r2SCAN+U run on Cs23Ti12O35 [P1] finished: shear modulus μ = 12 GPa, Young's modulus of elasticity = 31 GPa
r2SCAN+rVV10 run on CsRb2TlAt4 [R-3m] finished: shear modulus μ = 5 GPa, Young's modulus of elasticity = 14 GPa
r2SCAN+U run on Mg2FeO3 [P21/m] finished: shear modulus μ = 95 GPa, Young's modulus of elasticity = 241 GPa
r2SCAN meta-GGA run on K4HgCdAsP [R3m] finished: shear modulus μ = 9 GPa, Young's modulus of elasticity = 23 GPa
r2SCAN meta-GGA run on BiPtRhIrO6 [Cccm] finished: shear modulus μ = 80 GPa, Young's modulus of elasticity = 213 GPa
r2SCAN+rVV10 run on CsSmSe2 [R-3m] finished: shear modulus μ = 23 GPa, Young's modulus of elasticity = 58 GPa
r2SCAN meta-GGA run on LiZnCo4Mo2N8 [P-42m] finished: shear modulus μ = 49 GPa, Young's modulus of elasticity = 133 GPa
r2SCAN+rVV10 run on CsAuBr3 [C2/m] finished: shear modulus μ = 5 GPa, Young's modulus of elasticity = 12 GPa
r2SCAN+U run on TiRuOsO6 [P42nm] finished: shear modulus μ = 97 GPa, Young's modulus of elasticity = 259 GPa
r2SCAN meta-GGA run on YMnNiSi2 [P4/nmm] finished: shear modulus μ = 77 GPa, Young's modulus of elasticity = 188 GPa
r2SCAN meta-GGA run on Co3Cu5 [R-3m] finished: shear modulus μ = 73 GPa, Young's modulus of elasticity = 192 GPa
r2SCAN+rVV10 run on Sc3Ni5Cu7Cd3 [Amm2] finished: shear modulus μ = 45 GPa, Young's modulus of elasticity = 120 GPa
r2SCAN meta-GGA run on Mn3Sn [Pm-3m] finished: shear modulus μ = 52 GPa, Young's modulus of elasticity = 128 GPa
r2SCAN+U run on Ho2CrO5 [C2/c] finished: shear modulus μ = 49 GPa, Young's modulus of elasticity = 123 GPa
r2SCAN meta-GGA run on CoNi4GeTe2 [R-3m] finished: shear modulus μ = 50 GPa, Young's modulus of elasticity = 131 GPa
r2SCAN meta-GGA run on LiFeRh2 [Fm-3m] finished: shear modulus μ = 78 GPa, Young's modulus of elasticity = 202 GPa
r2SCAN+rVV10 run on AgAuIn2Te4 [P-42m] finished: shear modulus μ = 9.7 GPa, Young's modulus of elasticity = 26.2 GPa
r2SCAN meta-GGA run on K3Mg4Ga4(NO)F24·H2O [P1] finished: shear modulus μ = 34 GPa, Young's modulus of elasticity = 83 GPa
r2SCAN meta-GGA run on Mn5Co2Al [P4/mmm] finished: shear modulus μ = 84 GPa, Young's modulus of elasticity = 204 GPa
r2SCAN+U run on ZnNiBO4 [Pnma] finished: shear modulus μ = 82 GPa, Young's modulus of elasticity = 214 GPa
r2SCAN meta-GGA run on orthorhombic BeSiN2 [Pna21] finished: shear modulus μ = 188 GPa, Young's modulus of elasticity = 446 GPa
r2SCAN+U run on Li6Ni2MnSc2VMo4O16 [P222] finished: shear modulus μ = 89 GPa, Young's modulus of elasticity = 222 GPa
r2SCAN+rVV10 run on GaBAs2 [I-42d] finished: shear modulus μ = 78 GPa, Young's modulus of elasticity = 187 GPa
r2SCAN+U run on ZnCo2MnO4 [Pmc21] finished: shear modulus μ = 34 GPa, Young's modulus of elasticity = 95 GPa
r2SCAN+U+rVV10 run on trirutile FeTa2O6 finished: shear modulus μ = 87 GPa, Young's modulus of elasticity = 230 GPa
r2SCAN+rVV10 run on RbAuIn2 [Cmcm] finished: shear modulus μ = 16 GPa, Young's modulus of elasticity = 38 GPa
r2SCAN meta-GGA run on Fe3Co2Si2 [P-4m2] finished: shear modulus μ = 102 GPa, Young's modulus of elasticity = 264 GPa
r2SCAN meta-GGA run on LaMg2H7 [P41212] finished: shear modulus μ = 48 GPa, Young's modulus of elasticity = 116 GPa
r2SCAN+D4 run on Bi2PoTe2 [R-3m] finished: shear modulus μ = 17 GPa, Young's modulus of elasticity = 42 GPa
r2SCAN meta-GGA run on Na5RuO4 [C2/m] finished: shear modulus μ = 28 GPa, Young's modulus of elasticity = 73 GPa
r2SCAN meta-GGA run on Sc29Ta8Ag38Al5 [P4/mmm] finished: shear modulus μ = 41 GPa, Young's modulus of elasticity = 108 GPa
r2SCAN meta-GGA run on LaCo14B2 [I4/mmm] finished: shear modulus μ = 86 GPa, Young's modulus of elasticity = 222 GPa